| compound | space group | method | E_f [eV/atom] |
|---|---|---|---|
| orthorhombic ZnSnPAs | Pmm2, orthorhombic | DFT (PBE) | -0.19 |